intermetallic Pd3Pt2 (001) surface (space group I4/mmm, tetragonal) by PBEsol → surface energy 1.94 J/m²
strontium niobium oxide (Sr3Nb4O12) (space group Im-3m, cubic), (100) slab by r²SCAN → surface energy 1.14 J/m²
tungsten silicide (W3Si4) (space group I4/mmm, tetragonal), (103) slab by r²SCAN → surface energy 2.57 J/m²
MgNbBr6 (space group P-31c), (2-1-16) surface by r2SCAN+rVV10 → surface energy 0.20 J/m²
barium zirconium ruthenium oxide (Ba3ZrRu2O9) (space group P63/mmc, hexagonal), (20-21) slab by r²SCAN → surface energy 1.29 J/m²
gadolinium lead antimonide (Gd4PbSb2) (space group I-42d, tetragonal), (211) slab by r2SCAN+rVV10 → surface energy 1.17 J/m²
intermetallic CaPdZn (201) surface (space group Pnma, orthorhombic) by r²SCAN → surface energy 0.96 J/m²
strontium neodymium selenide (SrNd2Se4) (space group I-42d, tetragonal), (112) slab by r2SCAN+rVV10 → surface energy 0.82 J/m²
Ba3MgTa2O9 (space group P-3m1), (01-12) surface by r²SCAN → surface energy 1.02 J/m²
N40 Pt1 Si29 (011) surface (space group P1, triclinic) by r²SCAN (remark: may be polar) → surface energy 2.40 J/m²
intermetallic CoIr (100) surface (space group Pmma, orthorhombic) by r²SCAN → surface energy 2.32 J/m²
calcium lead titanium oxide (Ca7PbTi8O24) (space group I-4m2, tetragonal), (100) slab by r²SCAN → surface energy 1.15 J/m²
bismuth magnesium sulfide (Bi2MgS4) (space group Fd-3m, cubic), (100) slab by r2SCAN+rVV10 → surface energy 0.48 J/m²
molybdenum cobalt silicide (Mo2Co3Si) (space group P63/mmc, hexagonal), (10-13) slab by r²SCAN → surface energy 2.72 J/m²
MoO3-II (001) surface by r2SCAN+rVV10 → surface energy 0.21 J/m²
strontium samarium aluminum oxide (SrSmAlO4) (space group I4mm, tetragonal), (001) slab by r²SCAN (remark: may be polar) → surface energy 1.24 J/m²
cadmium gallium tin arsenide (CdGa2SnAs4) (space group I-42m, tetragonal), (110) slab by r2SCAN+rVV10 → surface energy 0.74 J/m²
HfZr3O8 (space group P-1), (-112) surface by r²SCAN → surface energy 1.38 J/m²
hafnium zirconium oxide (Hf6Zr3O) (space group Cmc21, orthorhombic), (221) slab by r²SCAN → surface energy 2.01 J/m²
hafnium zirconium nitride (HfZrN) (space group Pmn21, orthorhombic), (120) slab by r²SCAN → surface energy 2.49 J/m²
rubidium magnesium vanadium oxide (Rb2MgV2O7) (space group P-421m, tetragonal), (001) slab by r2SCAN+U → surface energy 0.38 J/m²
Li5Nb6O18 (space group P1), (1-10) surface by r²SCAN (remark: may be polar) → surface energy 0.92 J/m²
MnCd12As23 (space group P1), (010) surface by r2SCAN+rVV10 (remark: may be polar) → surface energy 0.65 J/m²
Mg3SeS2 (space group Cc), (101) surface by r2SCAN+rVV10 → surface energy 0.72 J/m²